According to LDA on r²SCAN+rVV10 geometries, a vacuum-separated Hf0.5Zr0.5O2 (011) slab containing 8 cation planes and constructed from the non-centrosymmetric orthorhombic structure (space group Pca2_1) (pristine surfaces, applied biaxial strain -3%, c-axis polarization, Hf and Zr occupying alternate cation planes) (remark: not checked against measurements; includes the effect of the field from its faces' net charge; it may have no barrier to the lower form; only metastable) has a slab excess energy over the equally strained bulk, divided by the combined area of both faces of 2.295 J m-2 and an energy relative to the unstrained bulk monoclinic (P21/c) phase of 706.4 meV per cation.
At the ωB97M-V//r²SCAN+rVV10 with a CCSD(T) cluster correction level, the etch step (*O)SiF3 + HCl(g) + H2O(g) → *OH + H2O(g) + SiClF3(g) (HCl breaking the last Si-O back bond, with H2O as the proton's relay; once the site has reacted with 2 HF) on amorphous SiO2 surface with an OH density of 4.1 nm⁻² (initial first coordination shell of one Si: F at 1.56, 1.57, 1.57 Å and O at 1.60 Å, in-plane cell area 1.45 nm²) (remark: not checked against measurements; one patch of a glass that a learned potential made; one site of one small amorphous model; the surface is metastable, as it has a lower form) shows an E_rxn, isolated reactants to isolated products of 0.45 eV, an energy of the adsorbed products relative to the separated reactants, before desorption of -0.23 eV and a ΔE_des for both gaseous products of 0.68 eV.
At the DD-RSH-CAM level, Ge substituting for Se (GeSe) in ordered Mg0.5Zn0.5Se in P-4m2 (ordered alloy) (remark: this charge state isn't settled) shows a nearest-neighbour distance d_NN of Ge (neighbour: Se), charge +4 of 2.53 Å, an off-centre displacement of the Ge atom at charge +4 of 2.14 Å, a nearest-neighbour distance d_NN of Ge (neighbour: Zn), charge +2 of 2.40 Å, an off-centre displacement of the Ge atom at charge +2 of 1.77 Å, a nearest-neighbour distance d_NN of Ge (neighbour: Zn), charge +1 of 2.69 Å and an off-centre displacement of the Ge atom at charge +1 of 0.15 Å.
At the r2SCAN meta-GGA level, O vacancy with added N near the amorphous HfO2/amorphous In3GaZn2O8 interface (at a depth of 0.5 Å in amorphous In3GaZn2O8 from interface 1) (remark: one site in one model; the glass itself may hold the carrier; the passivant doesn't stay bonded at the defect; includes a wider rearrangement of the stack; the same calculation in HSE06 missed its lab check) shows a +5/0 CTL referenced to the VBM of amorphous In3GaZn2O8 of 0.64 eV.
According to optB88-vdW//rev-vdW-DF2, the reaction Ni(dmap)2* → Ni(CH3N(CH3)CH2C(CH3)O)(dmap)* + H* on Ni/Si-terminated NiSi(111) precovered with 2.6 H per nm² (1.54 nm² cell, dmap: 1-dimethylamino-2-propoxide) (remark: the same calculation in rev-vdW-DF2 missed its lab check on clean surfaces' barriers; the layer rearranges into a higher form than its reference, and a lower one may exist; the clean surface was searched harder than the layer) has a ΔΔE_TS (covered − clean, each vs. gas phase) of 0.60 eV.
At the HSE06 hybrid DFT level, interstitial H neighboring F substituting for O (H_{i}–F_{O}) in theta-Al2O3 (charge -1, spin 1/2, on the O site with 3 Al at a mean 1.83 Å, about C1 symmetry, nucleus: H with 2 Al at 1.65 to 1.66 Å, part of the defect, 2.86 Å from the atom with the most spin) (remark: this charge is never the stable one) shows a ¹H HFC A_xx (principal value of smallest magnitude) of 6.23 MHz, a middle principal ¹H HFC value by magnitude of 6.75 MHz and a largest-magnitude eigenvalue of A(¹H) of 19.3 MHz.
At the level of a mean-field microkinetic model on r²SCAN+rVV10//rev-vdW-DF2 (worse than guessing on published processes), copper thermal ALD on Cu(111), metal precursor [CuI]3, co-reactant N2H4 (doses: 10 Pa for 2 s then 100 Pa for 10 s, with 5 s purges) (remark: this model missed its lab check; growth may be false or begin too cold, as the functionals may put it too far downhill; no growth of Cu) shows a net Cu growth per cycle at 100 °C of 0.00 atoms/nm², a net Cu growth per cycle at 200 °C of 0.00 atoms/nm² and a net Cu growth per cycle at 300 °C of 0.0056 atoms/nm².
At the r²SCAN on HSE06 geometries level, Te on a lattice site neighboring Au on a lattice site (TeSi–AuSi) in Si (charge +1, spin 1, about C3v symmetry, nucleus: Si with 4 Si at 2.32 to 2.36 Å, 3.69 Å from the atom with the most spin, mean of 3 alike) (remark: the ground state is unsure) shows a N↑ − N↓ in the atom's Voronoi cell of 0.007 electrons.
At the HSE06 hybrid DFT level, Si substituting for Hf neighboring Sc substituting for Hf (SiHf–ScHf) in baddeleyite-type HfO2 (charge -2, spin 1/2, about C1 symmetry, nucleus: O with 3 Hf at 2.07 to 2.13 Å, 2.8 Å from the atom with the most spin) shows a ¹⁷O A-tensor eigenvalue of smallest magnitude of -37.9 MHz, a ¹⁷O principal hyperfine coupling constant (middle by magnitude) of -38.1 MHz, a largest-magnitude principal value of the ¹⁷O hyperfine tensor of -50.6 MHz and a core contribution to the ¹⁷O Fermi contact term of 2.57 MHz.
According to ωB97M-V/SMD//B3LYP-D4, the aqueous cleavage of the Ga-N bond of Ga(NH2)2(NH3)-NHGa(NH2)2(NH3) (a cluster model of GaN) by HF with H3O⁺ (3 further explicit waters, etchant at 1 mol/L, its parts already together, a path on which the metal first binds the new group) (remark: this method missed its lab check; the change with temperature is unreliable; the metal has fewer neighbors than in many solids, so may react far more easily than its film; the metal may hold too few waters; ωB97M-V's barriers on metals are below measured ones; forms with a further bridge, which can be much lower, were left out) has a ΔG‡(80 °C, largest rise from reactants or any earlier minimum) of 66.9 kJ/mol and a log₁₀(k_TST/s⁻¹) per bond (80 °C, [preassociated etchant] = 1 M) of 3.0.
According to GGA-PBEsol, diffusion of the interstitial Cu along the Σ13 (31-40) twin boundary in WC-type TaN (remark: not checked against measurements) has a defect formation energy at the boundary minus that of the same defect in bulk TaN of -5.49 eV.
According to rev-vdW-DF2, the band of the antisymmetric deformation of CH3 bonded to Mo and Si (mixed with the umbrella of CH3 bonded to Mo and Si; the lower in wavenumber of 2 such; one mode per cell) at the reacting site after the step SiMe3(NMe2) → SiMe3* + NMe2* on clean Mo(110) (1.1 nm² surface cell) (remark: such values missed their lab check in r2SCAN+rVV10; the product may have lower forms) has a band position (harmonic approximation) of 1276 cm^-1.
According to r²SCAN+rVV10, a Cl atom (bonded to Ge of the surface; one of 2 alike) of the adsorbed product of the step MoO2Cl* → MoO2* + Cl* (earlier: MoO2Cl2 dissociates at its bond to Cl) on bare (100)-oriented germanium surface with asymmetric dimers in a primitive (2×2) pattern (adsorbed at a surface density of 0.78 × 10¹⁴ per cm²) (remark: the product may have lower forms) has a length of the Cl-Ge bond to the substrate of 2.18 Å and a height above the topmost non-hydrogen atom of the adsorbate-free surface of 1.5 Å.
At the r²SCAN ΔSCF level, vanadium substituting for Si neighboring B substituting for Si in 4H-SiC (4H polytype, charge 0, on the Si site with 4 C at 1.89 to 1.90 Å and the Si site with 4 C at 1.88 to 1.89 Å, atom: B with 4 C at 1.74 to 1.82 Å, part of the defect) (remark: such values missed their lab check, which had only other elements) shows a B 1s BE shift referenced to the boron-on-silicon defect with charge -1 of 0.56 eV, a B 1s initial-state CLS vs. B_Si (q = -1) of 0.60 eV and a final-state relaxation contribution to the B 1s BE shift (reference: B on the Si sublattice at charge -1) of -0.04 eV.
According to DD-PBE0 on HSE06 geometries, P substituting for Si neighboring N substituting for O (PSi–NO) in zircon-type HfSiO4 (charge +1, spin 1/2, about Cs symmetry, nucleus: N with 1 P at 1.63 Å and 2 Hf at 2.24 to 2.32 Å, part of the defect and with the most spin) has a ¹⁴N Fermi contact hyperfine constant of 25.0 MHz, a dipolar hyperfine coupling T of ¹⁴N (A∥ = A_iso + 2T) of 38.9 MHz, a ¹⁴N quadrupole coupling constant e²qQ/h of 5.45 MHz and a N↑ − N↓ in the atom's Voronoi cell of 0.844 electrons.
According to r²SCAN+rVV10, AlEt3 adsorbed on bare wurtzite ZnO(10-10) (molecular adsorption, coverage 0.75 nm⁻²) has a Q_Bader(adsorbate), net of 0.30 e and an E_vac(after adsorption) − E_vac(before adsorption) of -0.38 eV.
According to rev-vdW-DF2, the reaction Ir(EtCp)(cod)* → Ir(cyclo[CCH2CH2CHCHCH2CH2CH])(EtCp)* + H* on Ir(111) precovered with 5.6 CO per nm² (1.61 nm² cell, cod: 1,5-cyclooctadiene) (remark: this method missed its lab check on clean surfaces' barriers; the barrier may be too high, as the path starts above the reactants' lowest state) has an activation barrier relative to the adsorbed reactant of 1.09 eV and a ΔΔE_TS (covered − clean, each vs. gas phase) of 0.50 eV.
At the ωB97X-D3(BJ) level, the reaction CoCl2(g) + SiH2Cl2(g) → Co(SiHCl2)Cl(g) + HCl(g) (remark: a ground state's spin is unsure; an atom bridges the metal and another atom in the product) shows a molar reaction entropy Δ_rS at T = 298 K and p = 1 bar of 13.6 J/(mol K) and a ZPE contribution to the enthalpy of reaction of -7.2 kJ/mol.
At the HSE06 at r²SCAN's lattice level, N substituting for O neighboring N substituting for O (NO–NO) in cubic Y2O3 (charge +1, C2 symmetry, local vibrational mode: the only one, mainly a stretch of N-N) (remark: its lab check passed, but had no case like this) shows a harmonic wavenumber ν̃ of 1120 cm^-1.
According to HSE06 on r²SCAN geometries, an O atom (bonded to 3 In and 1 Zn; 3.78 Å from the defect) at interstitial H (charge +1; as a hydroxyl; nearest metals In at 2.6 Å, Ga at 2.7 Å, In at 2.7 Å, In at 2.9 Å and In at 3.0 Å) in In-Ga-Zn oxide (amorphous, 3:1:1 metal atomic ratio) (remark: such values missed their lab check; a learned potential made the glass) has a C_Q(¹⁷O) of 2.51 MHz.
At the r2SCAN meta-GGA level, Ge on Ga's site next to interstitial H in beta-Ga2O3 in C2/m (charge 0, on the Ga site with 4 O at 1.84 to 1.87 Å) (remark: such values missed their lab check, which had only other elements) shows a Ga 2p binding energy shift relative to defect-free bulk in the initial-state approximation (single atom 2.2 Å from the defect centre) of -0.06 eV, a Ga 2p binding-energy shift from the defect-free crystal in the initial-state approximation (average of 2 atoms 2.9 Å from the defect center) of 0.08 eV, a Ga 2p binding energy shift relative to defect-free bulk in the initial-state approximation (single atom 3.2 Å from the defect centre) of 0.10 eV, a Ga 2p binding-energy shift from the defect-free crystal in the initial-state approximation (average of 2 atoms 3.6 Å from the defect center) of 0.01 eV, a Ga 2p binding energy shift relative to defect-free bulk in the initial-state approximation (single atom 3.7 Å from the defect centre) of -0.11 eV and a Ga 2p binding energy shift relative to defect-free bulk in the initial-state approximation (single atom 3.8 Å from the defect centre) of 0.15 eV.
According to r2SCAN meta-GGA, a Si dangling bond (backed by two Si and one Ge, a centre of the Pb family) with added F near the interface of SiO2 on pseudomorphic Si0.5Ge0.5(001) with the in-plane lattice constant of Si (in the Si0.5Ge0.5, 0.9 Å away from interface 1) (remark: one site in one model; the site was built around H, so may be tight; a lower structure may be missing; the passivant doesn't stay bonded at the defect; the defect moves or rebonds away from this site; its rebonding leaves an atom further out short of a bond; not checked against measurements) has an energy required to remove the F atom to a free neutral atom at fixed defect charge -1 of 3.93 eV.
According to ωB97M-V/SMD//B3LYP-D4, the Ti(OH)3-OTi(OH)3 + 2 HF reaction (aqueous, Ti-O cleavage, TiO2 cluster model) (3 extra explicit H2O, [preassociated etchant] = 1 M, via initial coordination of the entering group to the metal) (remark: this method missed its lab check; the metal has fewer neighbors than in many solids, so may react far more easily than its film; the metal may hold too few waters; ωB97M-V's barriers on metals are below measured ones; forms with a further bridge, which can be much lower, were left out) has a gas-phase electronic term ΔE‡_gas of the Gibbs energy of activation at 25 °C of 50.9 kJ/mol, a continuum solvation contribution to ΔG‡ at 25 °C of -16.6 kJ/mol, a zero-point energy contribution to the Gibbs free energy of activation at 25 °C of 7.7 kJ/mol, a thermal contribution to the activation enthalpy (excluding zero-point energy) at 25 °C of -4.8 kJ/mol and a −TΔ‡S (25 °C) of 9.2 kJ/mol.
According to r2SCAN meta-GGA, an O atom (bonded to 3 In and 1 Zn; 2.85 Å from the defect) at an O vacancy holding one H (charge +1; as H on metal; the missing O was bonded to 2 In and 2 Zn; nearest metals Zn at 1.8 Å, In at 2.0 Å, In at 2.5 Å, Zn at 2.7 Å and In at 3.5 Å) in In-Ga-Zn oxide (amorphous, 2:1:3 metal atomic ratio) (remark: such values missed their lab check; a learned potential made the glass) has a C_Q(¹⁷O) of 1.79 MHz and a η (EFG) of 0.70.
According to rev-vdW-DF2, CH3OH(ads) → CH2OH(ads) + H(ads) on Rh(111) at a F precoverage of 11.9 nm⁻² (supercell area of 1.01 nm²) (remark: this method missed its lab check on clean surfaces' barriers; the barrier may be too high, as the path starts above the reactants' lowest state; any barrier to entering the layer is left out; only an estimate, as no saddle converged) has an E_TS relative to the gas-phase reactant of 0.09 eV.
According to LC-ωPBE-D3(BJ)/SMD//B3LYP-D4 with no outer waters and a literature proton hydration energy, the aqueous-phase conversion of [Sn(C2H4O2)(OH)(H2O)2]⁺ to [Sn(C2H3O2)(OH)(H2O)] with release of H2O and H⁺ (ligand, in any protonation state: acetate) (remark: the same calculation in ωB97M-V/SMD missed its lab check; the method's mean absolute error on like measurements is 4.1 log units) has an ionisation constant pKa at 25 °C of 0.6.
At the r2SCAN meta-GGA level, Zn on Pt's site in PtAl2 in Fm-3m (remark: not checked against measurements) shows a solution energy of Zn relative to bulk Zn and bulk Pt of 2.59 eV.
According to PBEsol on HSE06 geometries, an O interstitial neighboring Si substituting for Zr (O_{i}–Si_{Zr}) in monoclinic ZrO2 in P21/c (charge +1, spin 1/2, about C1 symmetry, nucleus: Si with 6 O at 1.73 to 1.87 Å, part of the defect, 1.85 Å from the atom with the most spin) has a N↑ − N↓ in the atom's Voronoi cell of -0.005 electrons.
According to RPBE on rescaled r²SCAN geometries, P at a vacancy trap on the Ti sublattice of TiAlN2 in I41/amd (remark: not checked against measurements; the small cell strains the interstitial, raising its energy; the lone vacancy reconstructs, with one Al atom moved from its own site to a site of Ti) has a log₁₀(N_vac/N_host) for a trapped P fraction of 0.5 at T = 100 °C of -45.9, a log₁₀(N_vac/N_host) for a trapped P fraction of 0.5 at T = 400 °C of -25.6 and a log₁₀(N_vac/N_host) for a trapped P fraction of 0.5 at T = 800 °C of -16.2.
At the r2SCAN meta-GGA level, interstitial Ir (Ir_{i}) in W2C in P-31m shows a QTAIM atomic charge q(Ir) of -0.56 e, a magnetic moment on the Ir atom of 0 μ_B, a relaxation volume of 15.3 Å3, a nearest Ir–C separation of 2.13 Å and a nearest Ir–W separation of 2.51 Å.
According to optB88-vdW//rev-vdW-DF2, the decomposition Al(CH3CH(CH2)CH3)2(EtCp)(a) → Al(CH3CH(CH2)CH3)2(a) + EtCp(a) on the (100) facet of NiAl, Al-terminated (remark: the same calculation in rev-vdW-DF2 missed its lab check; a bond is so stretched that an adsorbate may be little more than its pieces; an adsorbate's ring lies on the surface, and has nearly left its metal; the path may not begin at the reactant's pose; further bonds break past the saddle) has an activation barrier relative to the adsorbed reactant of 0.67 eV.
According to r2SCAN meta-GGA, Sc in solid solution in TaSi2 in P6222 (Δμ_i ≤ 0 and vacancy E_f ≥ 0 as the only bounds on the rich limits, no limits from other compounds) (remark: this method missed its lab check; this route is in doubt) has an equilibrium activation energy Q for diffusion via Ta vacancies in the Ta-rich limit, measured from its lowest-energy site of 9.11 eV and an equilibrium activation energy for diffusion by the Ta vacancy mechanism, relative to its most stable site (Si-rich limit) of 7.73 eV.